DFT results

Compound	Space group	Theory	Height above the crystal of the lowest other structure found, in a learned potential at its own relaxed structures [meV per atom]
orthorhombic Sr3Pd2As2	Immm, #71	the learned potential PET-MAD	-11
tetragonal Li4(SO4)S	P-42m, #111	the learned potential PET-MAD	-23